DFT results

hexagonal tantalum disilicide (P6222, No. 180), freestanding 0.43-nm-thick (10-11)-oriented thin film, 11 atomic planes thick, silicon outermost on each side, initially 0.67 Å from the silicon plane beneath | r2SCAN (remark: magnetic here, unlike the bulk, perhaps spuriously; functionals differ widely on its moments) | maximum atomic magnetic moment 0.32 Bohr magnetons | minimum local magnetic moment (negative if antiparallel to the largest) 0.00 Bohr magnetons | net magnetic moment per 11-atom cell (sum of atomic moments) 0.48 Bohr magnetons